Computed values

## Al$_{4}$Cu$_{4}$Mo$_{3}$ (space group Cm), neutral Al$_\text{Mo}$ (site 3 of 3), 33 atoms/cell
r2SCAN results
density of states within about 0.4 eV of the Fermi energy: 0.527 states/eV per atom